First-principles data

Compound	Symmetry	System	Method	Density of states within about 0.2 eV of the Fermi level [states/eV per atom]
Ti₂AlSiGe	Imm2	same cell size and shape as Hf₂AlSiGe	DFT (PBEsol)	0.677
Ta2V4C3	P3m1	-	r²SCAN-L	0.378